DFT results

| Crystal | System | Functional | Remark | Trap energy ET − EV for the +2/0 transition, with respect to the a-InGaZnO₄ valence band [eV] |
|---|---|---|---|---|
| S-decorated O vacancy near the interface of amorphous SiO₂ on amorphous InGaZnO₄ | at a depth of 0.7 Å in amorphous InGaZnO₄ from interface 2 | TASK | one site in one model; the glass itself may hold the carrier; the same calculation in HSE06 missed its lab check | 0.64 |